Simulation summary

compound & symmetry & system & theory & result \\
\hline
Zr₃AlN & Cmcm & N 1s photoelectron line, reference: TiN, in space group 225 & DFT-r2SCAN & binding energy below the Fermi energy 396.88 eV; shift in binding energy -0.29 eV; initial-state shift -0.31 eV; final-state contribution to the core-level shift 0.02 eV \\
HfSeS & P3m1 & electrons as charge carriers & HSE06 + SOC & Seebeck coefficient S at T = 600 K and doping concentration 1e+18 cm⁻³ -700 μV/K; Seebeck coefficient S at T = 600 K and doping concentration 1e+19 cm⁻³ -502 μV/K; Seebeck coefficient S at T = 600 K and doping concentration 1e+20 cm⁻³ -307 μV/K; Seebeck coefficient S at T = 600 K and doping concentration 1e+21 cm⁻³ -132 μV/K \\
ordered Hf₀.₂₅Zr₀.₇₅O₂ & P1̄ & - & DFT-r2SCAN & average frequency weighted by the Hf partial VDOS 163 cm⁻¹; average frequency weighted by the Zr partial VDOS 235 cm⁻¹; average frequency weighted by the O partial VDOS 451 cm⁻¹ \\
scheelite-type NaIO₄ & I4₁/a & at 300 kelvin & DFT-r2SCAN & lattice thermal conductivity along the a axis 1.2 W/m-K; b-direction phonon thermal conductivity k_ph 1.2 W/m-K; κ_L,c 1.2 W/m-K \\